First-principles data

Compound & Space group & System & Functional & Remark & Result \\
\hline
Cr₂B₃ & Cmcm & +0.5% strain applied along the [010] axis & r2SCAN & - & computed energy band gap 0.00 eV \\
In₂Bi₃Sb & P6̄m2 & -4.5% strain applied along the [0001] axis & PBEsol & doubtful: the k-mesh, or the interpolation on it, may be too coarse & mean atomic volume 28.1 Å³/atom \\
Zn₈S₃Se₄Te & P4/mmm & - & PBEsol & - & mean atomic volume 18.1 Å³/atom \\
MgNi5 & Cmmm & - & rVV10 & - & enthalpy of formation -0.06 eV per atom \\